compound  symmetry  case  theory  remark  result
In-Ga-Zn oxide (amorphous, 1:4:1 metal atomic ratio)  -  Ga atom (bonded to 4 O at 1.82 to 1.88 Å) (the higher in coupling of 2 such), melt-quench model no. 5, without defects  HSE06 on r2SCAN geometries  such values missed their lab check; a learned potential made the glass  ⁷¹Ga quadrupole coupling constant (C_Q) 11.3 MHz
alpha-quartz GeO2  P3121  S migration by the vacancy mechanism, path: the lowest for long-range travel along one line, on O's site, paired with a vacancy of O, charge +2  DFT-PBEsol  a rival form or path lies close; depends on the cell's size; not checked against measurements  lowest principal component of the activation elastic dipole tensor, transition state minus the orientation average of the ground state (positive if the crystal expands) -16.7 eV; intermediate principal component of the activation elastic dipole, saddle point minus orientation-averaged ground state (positive if it expands the crystal) 0.8 eV; largest principal value of the saddle-point elastic dipole tensor relative to the orientationally averaged ground-state dipole tensor (positive for lattice expansion) 5.5 eV